DFT results

Crystal & Case & Functional & Remark & Transition level above valence band of monoclinic HfO2 (+2/0) [eV] & Transition level above valence band of monoclinic HfO2 (0/-1) [eV] \\
\hline
V_O + N near the interface of m-HfO$_{2}$(001) on amorphous SiO$_{2}$ & d = 1.5 Å from interface 1 into m-HfO$_{2}$ & TASK & one site in one model; the same calculation in HSE06 missed its lab check & 1.38 & 1.52 \\